At the SCAN level, Ca2BiTaO6 in C2/m shows an electron band mass of 0.47 m0.